{"compound": "TaZr2Ge2", "space_group": "P4/mbm", "method": "r2SCAN meta-GGA", "lattice constant a [Å]": 6.969, "lattice constant c [Å]": 3.781, "density [g/cm³]": 9.200, "mean distance to the nearest neighbour [Å]": 2.657, "shortest distance between two atoms [Å]": 2.570}